1. SrNb2C2 (space group P2/m), -1% equibiaxial strain in (010): PBEsol calculated band gap 0.00 eV
2. NbW2IrO8 (space group Cmmm), [100]–[010] shear strain: +1.12%: PBE calculated band gap 0.00 eV
3. KNaBr2 (space group P-3m1): LDA calculated band gap 3.81 eV
4. TlGaTe2 (thallium gallium ditelluride) (space group I4/mcm): r2SCAN calculated band gap 0.83 eV [experimental value: band gap 1.2 eV (indirect)]